First-principles data

- NaCdP (space group #194): DFT-PBEsol elastic modulus C33 23.38 GPa, elastic modulus C44 15.11 GPa, ν_VRH 0.267, speed of sound (longitudinal, polycrystalline) 3.886 km s⁻¹, transverse acoustic velocity v_T in polycrystalline form 2.190 km s⁻¹, Debye temperature from elastic constants 257.8 K
- LaRuIrGa2 (space group #119): DFT-HSE06 elastic modulus C33 172.5 GPa, elastic modulus C44 27.05 GPa, ν_VRH 0.330, speed of sound (longitudinal, polycrystalline) 4.249 km s⁻¹, transverse acoustic velocity v_T in polycrystalline form 2.139 km s⁻¹, Debye temperature from elastic constants 268.5 K
- TiCu3Zn4 (space group P4/mmm): DFT-PBEsol elastic modulus C33 150.7 GPa, elastic modulus C44 94.09 GPa, ν_VRH 0.327, speed of sound (longitudinal, polycrystalline) 4.971 km s⁻¹, transverse acoustic velocity v_T in polycrystalline form 2.518 km s⁻¹, Debye temperature from elastic constants 357.2 K
- ScNi2Si (space group #194): DFT-PBEsol elastic modulus C33 212.9 GPa, elastic modulus C44 69.00 GPa, ν_VRH 0.282, speed of sound (longitudinal, polycrystalline) 6.582 km s⁻¹, transverse acoustic velocity v_T in polycrystalline form 3.628 km s⁻¹, Debye temperature from elastic constants 506.8 K
- ordered Sn0.75Ge0.25S1.5Se0.5 (space group #156): rVV10 elastic modulus C33 33.81 GPa, elastic modulus C44 9.23 GPa, ν_VRH 0.277
- Ti6GaAs2 (space group #189): DFT-HSE06 elastic modulus C33 182.0 GPa, elastic modulus C44 94.56 GPa, ν_VRH 0.266, speed of sound (longitudinal, polycrystalline) 6.587 km s⁻¹, transverse acoustic velocity v_T in polycrystalline form 3.721 km s⁻¹, Debye temperature from elastic constants 489.4 K
- Hf2Au3Li (space group #99): DFT-PBEsol elastic modulus C33 240.8 GPa, elastic modulus C44 39.22 GPa, direction-averaged Drude plasma frequency 2.895 eV, bare in-plane plasma frequency ω_p,ab 3.253 eV, Drude plasma energy ħω_p along the c axis 1.993 eV, orientation-averaged ρλ product 25.44 10⁻¹⁶ Ω m²
- ZrSn3S6Se2 (space group #166): DFT-PBEsol elastic modulus C33 76.90 GPa, elastic modulus C44 21.31 GPa, ν_VRH 0.247, speed of sound (longitudinal, polycrystalline) 3.845 km s⁻¹, transverse acoustic velocity v_T in polycrystalline form 2.228 km s⁻¹, Debye temperature from elastic constants 255.2 K
- Ni2AuCu3 (space group P4/mmm): DFT-HSE06 elastic modulus C33 178.8 GPa, elastic modulus C44 104.5 GPa, ν_VRH 0.367
- LuIrSi3 (space group #107): DFT-PBEsol elastic modulus C33 252.6 GPa, elastic modulus C44 56.67 GPa, ν_VRH 0.330, speed of sound (longitudinal, polycrystalline) 4.872 km s⁻¹, transverse acoustic velocity v_T in polycrystalline form 2.455 km s⁻¹, Debye temperature from elastic constants 322.3 K
- Ti2Al3 (space group #83): DFT-PBEsol elastic modulus C33 184.0 GPa, elastic modulus C44 115.9 GPa, ν_VRH 0.212, speed of sound (longitudinal, polycrystalline) 7.793 km s⁻¹, transverse acoustic velocity v_T in polycrystalline form 4.712 km s⁻¹, Debye temperature from elastic constants 619.4 K
- MgAl2B2O7 (space group #155): DFT-PBEsol elastic modulus C33 205.7 GPa, elastic modulus C44 15.69 GPa, ν_VRH 0.339
- Mg2RuSn (space group P63/mmc): DFT-PBEsol elastic modulus C33 128.5 GPa, elastic modulus C44 31.82 GPa, ν_VRH 0.314, speed of sound (longitudinal, polycrystalline) 4.957 km s⁻¹, transverse acoustic velocity v_T in polycrystalline form 2.581 km s⁻¹, Debye temperature from elastic constants 321.8 K
- Ti2CuAl5 (space group P4/mmm): DFT-PBEsol elastic modulus C33 192.6 GPa, elastic modulus C44 72.68 GPa, ν_VRH 0.244, speed of sound (longitudinal, polycrystalline) 7.173 km s⁻¹, transverse acoustic velocity v_T in polycrystalline form 4.171 km s⁻¹, Debye temperature from elastic constants 555.3 K
- YNi3Cu2 (space group #191): DFT-PBEsol elastic modulus C33 293.6 GPa, elastic modulus C44 68.77 GPa, ν_VRH 0.302, speed of sound (longitudinal, polycrystalline) 5.564 km s⁻¹, transverse acoustic velocity v_T in polycrystalline form 2.962 km s⁻¹, Debye temperature from elastic constants 414.4 K
- Cd3MnSe4 (space group #160): HSE12s (remark: not the ground state) elastic modulus C33 82.47 GPa, elastic modulus C44 14.47 GPa, max. atomic spin moment m_s 4.667 μB, ν_VRH 0.354, speed of sound (longitudinal, polycrystalline) 3.770 km s⁻¹, transverse acoustic velocity v_T in polycrystalline form 1.794 km s⁻¹
- MgBi2ZrO6 (space group #148): DFT-PBEsol elastic modulus C33 149.5 GPa, elastic modulus C44 57.30 GPa, ν_VRH 0.255, speed of sound (longitudinal, polycrystalline) 4.677 km s⁻¹, transverse acoustic velocity v_T in polycrystalline form 2.682 km s⁻¹, Debye temperature from elastic constants 372.0 K
- Ti2PtNiAl2 (space group #187): DFT-PBEsol elastic modulus C33 205.9 GPa, elastic modulus C44 28.21 GPa, direction-averaged Drude plasma frequency 4.606 eV, bare in-plane plasma frequency ω_p,ab 2.973 eV, Drude plasma energy ħω_p along the c axis 6.780 eV, orientation-averaged ρλ product 9.605 10⁻¹⁶ Ω m²
- Ag2Sn3 (space group P-3m1): vdW-DF2 elastic modulus C33 36.54 GPa, elastic modulus C44 1.89 GPa, ν_VRH 0.474, speed of sound (longitudinal, polycrystalline) 2.298 km s⁻¹, transverse acoustic velocity v_T in polycrystalline form 0.510 km s⁻¹, Debye temperature from elastic constants 56.35 K
- Hf2CSe (space group #160): DFT-PBEsol elastic modulus C33 335.5 GPa, elastic modulus C44 145.4 GPa, direction-averaged Drude plasma frequency 2.248 eV, bare in-plane plasma frequency ω_p,ab 2.367 eV, Drude plasma energy ħω_p along the c axis 1.989 eV, orientation-averaged ρλ product 48.16 10⁻¹⁶ Ω m²
- NbPdGe (space group #194): DFT-PBEsol elastic modulus C33 256.6 GPa, elastic modulus C44 59.95 GPa, direction-averaged Drude plasma frequency 3.136 eV, bare in-plane plasma frequency ω_p,ab 3.003 eV, Drude plasma energy ħω_p along the c axis 3.387 eV, orientation-averaged ρλ product 16.71 10⁻¹⁶ Ω m²
- Zr3BC3 (space group P4/mmm): DFT-PBEsol elastic modulus C33 510.6 GPa, elastic modulus C44 99.11 GPa, ν_VRH 0.231, speed of sound (longitudinal, polycrystalline) 7.949 km s⁻¹, transverse acoustic velocity v_T in polycrystalline form 4.704 km s⁻¹, Debye temperature from elastic constants 676.1 K
- Cu3C (space group #182): DFT-PBEsol elastic modulus C33 160.4 GPa, elastic modulus C44 14.95 GPa, ν_VRH 0.448, speed of sound (longitudinal, polycrystalline) 4.682 km s⁻¹, transverse acoustic velocity v_T in polycrystalline form 1.442 km s⁻¹, Debye temperature from elastic constants 222.0 K
- TaSbO5 (space group #129): DFT-PBEsol elastic modulus C33 257.7 GPa, elastic modulus C44 41.16 GPa, ν_VRH 0.341, speed of sound (longitudinal, polycrystalline) 5.447 km s⁻¹, transverse acoustic velocity v_T in polycrystalline form 2.674 km s⁻¹, Debye temperature from elastic constants 371.2 K
- ZnSnSeO6 (space group #149): DFT-PBEsol elastic modulus C33 174.4 GPa, elastic modulus C44 24.36 GPa, ν_VRH 0.355, speed of sound (longitudinal, polycrystalline) 5.718 km s⁻¹, transverse acoustic velocity v_T in polycrystalline form 2.713 km s⁻¹, Debye temperature from elastic constants 408.1 K
- BaPbWO6 (space group #149): DFT-PBEsol elastic modulus C33 74.73 GPa, elastic modulus C44 26.28 GPa, ν_VRH 0.344, speed of sound (longitudinal, polycrystalline) 4.003 km s⁻¹, transverse acoustic velocity v_T in polycrystalline form 1.954 km s⁻¹, Debye temperature from elastic constants 257.7 K
- K2ZnSiTe4 (space group I-42m): DFT (LDA) elastic modulus C33 65.81 GPa, elastic modulus C44 13.67 GPa, max. Γ phonon freq. (computed cell) 347.6 1/cm, ν_VRH 0.252, speed of sound (longitudinal, polycrystalline) 3.072 km s⁻¹, transverse acoustic velocity v_T in polycrystalline form 1.770 km s⁻¹
- Ti3MoCu2 (space group #123): DFT-PBEsol elastic modulus C33 177.5 GPa, elastic modulus C44 50.55 GPa, direction-averaged Drude plasma frequency 4.177 eV, bare in-plane plasma frequency ω_p,ab 4.414 eV, Drude plasma energy ħω_p along the c axis 3.658 eV, orientation-averaged ρλ product 9.080 10⁻¹⁶ Ω m²
- Sn2Ge3Si3 (space group R3m): DFT-PBEsol elastic modulus C33 140.0 GPa, elastic modulus C44 37.90 GPa, ν_VRH 0.243, hardness (Vickers, empirical estimate) 6.167 GPa, speed of sound (longitudinal, polycrystalline) 5.125 km s⁻¹, transverse acoustic velocity v_T in polycrystalline form 2.987 km s⁻¹
- Ti3IrRh2 (space group P4/mmm): DFT-PBEsol elastic modulus C33 321.6 GPa, elastic modulus C44 59.45 GPa, ν_VRH 0.362, speed of sound (longitudinal, polycrystalline) 5.500 km s⁻¹, transverse acoustic velocity v_T in polycrystalline form 2.557 km s⁻¹, Debye temperature from elastic constants 351.8 K
- KGeO6I (space group P312): DFT-PBEsol elastic modulus C33 51.28 GPa, elastic modulus C44 15.45 GPa, ν_VRH 0.279, speed of sound (longitudinal, polycrystalline) 4.883 km s⁻¹, transverse acoustic velocity v_T in polycrystalline form 2.703 km s⁻¹, Debye temperature from elastic constants 365.2 K
- PdNiSn4 (space group #123): DFT-HSE06 elastic modulus C33 139.0 GPa, elastic modulus C44 25.12 GPa, ν_VRH 0.350, speed of sound (longitudinal, polycrystalline) 4.015 km s⁻¹, transverse acoustic velocity v_T in polycrystalline form 1.926 km s⁻¹, Debye temperature from elastic constants 232.8 K